Simulation summary

PBEsol0+SOC predicts that In6GaAs5Sb2 [Cm] has a calculated width of the largest electronic gap close to EF of 0.967 eV and a calculated energy gap between occupied and unoccupied states of 0.967 eV.
HSE06 gives the (010) surface of HfTaNiSi2 [C2/m] (3.8 Å thin film) a calculated electronic band gap of 0.0 eV.
HSE06 predicts that the (110) surface of NaRaIrH6 [F-43m] (5.6 Å thin film) has a calculated direct gap Eg,dir of 4.228 eV.
HSE06 gives a neutral Ti-on-Sb antisite defect (Ti_{Sb}) (site 2 of 2) in Ti11Sb5 [C2] (32-atom host supercell) an electronic density of states near the Fermi level (within about 0.4 eV) of 0.643 states/eV per atom.
HSE06 predicts that a neutral vacant Ba site (Va_{Ba}) in BaSr2Zn [C2/m] (32-atom host supercell) has an electronic density of states near the Fermi level (within about 0.4 eV) of 0.892 states/eV per atom.
PBEsol predicts that Nb on the Ta site (Nb_{Ta}) in Ta2Ru5As [Pbam] (1 of 8 replaced) has an energy of substitution of 0.2 eV.
HSE06 gives Au7Cu2 [P-62m] (remark: doubtful: it includes the strain energy of another functional's geometry) an E_form of 0.0 eV atom⁻¹.
PBEsol+DMFT gives the (110) surface of HfTiMnRh [P4mm] (4.4 Å film) a largest paramagnetic-state d-shell local moment at long times of 1.974 Bohr magnetons, a largest instantaneous d-shell magnetic moment of 2.716 Bohr magnetons and a quasiparticle mass renormalisation of 2.784.